{"compound": "Cd-doped InP (5×10¹⁶ cm⁻³) under +0.52% strain", "method": "VASP (r2SCAN)", "binding energy [meV]": 43.0, "rms radial extent [nm]": 2.39, "carrier freeze-out temperature [K]": 140}
{"compound": "GaAs:Ge ([Ge] = 1×10¹³ cm⁻³, ε = +0.45%)", "method": "effective-mass theory with HSE06 parameters and dopant level", "binding energy [meV]": 27.4, "rms radial extent [nm]": 3.52}
{"compound": "GaP with 1×10¹⁷ cm⁻³ Zn at +0.19% strain", "method": "effective-mass theory with HSE06 parameters and dopant level", "binding energy [meV]": 55.6, "rms radial extent [nm]": 2.17}
{"compound": "Cd-doped GaP (5×10¹⁶ cm⁻³) under +0.39% strain", "method": "VASP (PBEsol)", "binding energy [meV]": 60.5, "rms radial extent [nm]": 1.99, "carrier freeze-out temperature [K]": 174}
{"compound": "Si with 1.5×10¹³ cm⁻³ Ga at +0.42% strain", "method": "VASP (PBEsol)", "binding energy [meV]": 41.4, "carrier freeze-out temperature [K]": 50.2}
{"compound": "GaP:Mg ([Mg] = 1×10¹³ cm⁻³, ε = +0.45%)", "method": "effective-mass theory with HSE06 parameters and dopant level", "binding energy [meV]": 45.1, "rms radial extent [nm]": 2.50}
{"compound": "strained Si:As (N_As = 3×10¹⁴ cm⁻³, ε = −0.4%)", "method": "VASP (r2SCAN)", "binding energy [meV]": 39.3, "rms radial extent [nm]": 2.89, "carrier freeze-out temperature [K]": 55.8}
{"compound": "GaAs:Zn ([Zn] = 1×10¹⁷ cm⁻³, ε = +0.165%)", "method": "VASP (PBEsol)", "binding energy [meV]": 23.6, "rms radial extent [nm]": 4.40, "carrier freeze-out temperature [K]": 117}
{"compound": "+0.52%-strained InP with Hg doping of 1.2×10¹⁵ cm⁻³", "method": "VASP (PBEsol)", "binding energy [meV]": 49.8, "rms radial extent [nm]": 2.19, "carrier freeze-out temperature [K]": 91.7}
{"compound": "Si with 4×10¹⁴ cm⁻³ B at +0.45% strain", "method": "VASP (r2SCAN)", "binding energy [meV]": 34.1, "rms radial extent [nm]": 3.07, "carrier freeze-out temperature [K]": 60.3}